RPBE on rescaled r²SCAN geometries run on trimolybdenum silicide (Pm3̄n, No. 223), freestanding (110) thin film (t = 1.12 nm), thickness 13 atomic layers, two Si-terminated surfaces, T = 300 K, I ∥ [11̄0] (remark: not checked against measurements) finished: Sharvin conductance per unit width = 6.26 G₀/nm, ballistic conductance per unit cross-sectional area = 0.429 ×10¹⁵ S/m², ballistic G/A as a fraction of the bulk value = 0.561, σ/σ_bulk in the constant relaxation time approximation with τ = τ_bulk = 0.304
RPBE on rescaled r²SCAN geometries run on molybdenum phosphide (P6̄m2, No. 187), freestanding (0001) thin film (t = 3.02 nm), 19 atomic layers thick, Mo-terminated top and bottom, top side covered with 5.5 ordered N adatoms per nm², current in the [11̄00] direction at 300 K (remark: not checked against measurements) finished: Sharvin conductance per unit width = 20.4 G₀/nm, ballistic conductance per unit cross-sectional area = 0.519 ×10¹⁵ S/m², ballistic G/A as a fraction of the bulk value = 0.869, σ/σ_bulk in the constant relaxation time approximation with τ = τ_bulk = 0.573, ballistic conductance ratio G/G_clean (same crystallographic direction) = 0.861
PBEsol on rescaled r²SCAN geometries run on Cu₂Al₃ (P3̄m1, No. 164), freestanding (112̄0) thin film (t = 0.2 nm), 1 atom thick, at 300 K, current in the [11̄00] direction (remark: not checked against measurements) finished: ballistic conductance per unit width at E − EF = -0.2 eV = 3.06 G₀/nm, ballistic conductance per unit width at E − EF = -0.1 eV = 2.81 G₀/nm, ballistic conductance per unit width at E − EF = +0.1 eV = 2.37 G₀/nm, ballistic conductance per unit width at E − EF = +0.2 eV = 1.94 G₀/nm
PBEsol + non-self-consistent spin-orbit coupling on rescaled r²SCAN geometries run on OsAl (Pm3̄m, No. 221), freestanding (100) thin film (t = 1.95 nm), thickness 13 atomic layers, two Al-terminated surfaces, T = 300 K, I ∥ [010] (remark: not checked against measurements) finished: Sharvin conductance per unit width = 24.6 G₀/nm, ballistic conductance per unit cross-sectional area = 0.981 ×10¹⁵ S/m², ballistic G/A as a fraction of the bulk value = 0.809, σ/σ_bulk in the constant relaxation time approximation with τ = τ_bulk = 0.722
RPBE on rescaled r²SCAN geometries run on copper (Fm3̄m, No. 225), freestanding (110) thin film (t = 1.14 nm), slab of 9 atomic layers, ordered H adlayer (5.5 atoms/nm²) on the top surface, 300 K, transport along [001] (remark: not checked against measurements) finished: ballistic conductance per unit width at E − EF = -0.2 eV = 9.90 G₀/nm, ballistic conductance per unit width at E − EF = -0.1 eV = 10.1 G₀/nm, ballistic conductance per unit width at E − EF = +0.1 eV = 11.1 G₀/nm, ballistic conductance per unit width at E − EF = +0.2 eV = 11.0 G₀/nm
RPBE on rescaled PBEsol geometries run on nickel (Fm3̄m, No. 225), freestanding (111) thin film (t = 0.2 nm), 1 atom thick, at 300 K, current in the [12̄1] direction (remark: not checked against measurements) finished: ballistic conductance per unit width at E − EF = -0.2 eV = 6.43 G₀/nm, ballistic conductance per unit width at E − EF = -0.1 eV = 6.63 G₀/nm, ballistic conductance per unit width at E − EF = +0.1 eV = 6.57 G₀/nm, ballistic conductance per unit width at E − EF = +0.2 eV = 5.78 G₀/nm
PBEsol on rescaled r²SCAN geometries run on osmium monosilicide (Pm3̄m, No. 221), freestanding (110) thin film (t = 2.91 nm), 14-monolayer film, J ∥ [001], 300 K (remark: not checked against measurements) finished: ballistic conductance per unit width at E − EF = -0.2 eV = 23.0 G₀/nm, ballistic conductance per unit width at E − EF = -0.1 eV = 21.0 G₀/nm, ballistic conductance per unit width at E − EF = +0.1 eV = 20.0 G₀/nm, ballistic conductance per unit width at E − EF = +0.2 eV = 19.6 G₀/nm
PBEsol + non-self-consistent spin-orbit coupling on rescaled r²SCAN geometries run on Pt2Al3 (P-3m1), free-standing 1.06 nm thick (01-12) film, 15 atomic layers, 300 K, current along [2-1-10] (remark: not checked against measurements) finished: ballistic conductance per unit width at E − EF = -0.2 eV = 7.41 G₀/nm, ballistic conductance per unit width at E − EF = -0.1 eV = 7.15 G₀/nm, ballistic conductance per unit width at E − EF = +0.1 eV = 5.95 G₀/nm, ballistic conductance per unit width at E − EF = +0.2 eV = 5.39 G₀/nm